Compound & System & Functional & Remark & Initial-state O 1s binding-energy shift (relative to its element's mean in the defect-free film) [eV] & Initial-state O 1s binding-energy shift (relative to the same atom without the defect) [eV] \\
\hline
amorphous InGaZnO4 of low density (5.24 g/cm³) & O atom (bonded to 1 In, 2 Ga and 1 Zn; to 2 Ga and 1 Zn without the defect; 2.99 Å from the defect) at an O vacancy (charge 0; the missing O was bonded to 2 In and 1 Zn; nearest metals In at 1.6 Å, In at 1.7 Å, Zn at 2.2 Å, Ga at 3.2 Å and Zn at 3.3 Å) & DFT-r2SCAN & not checked against measurements; a learned potential made the glass; with the core hole its sign may differ & 0.60 & 0.32 \\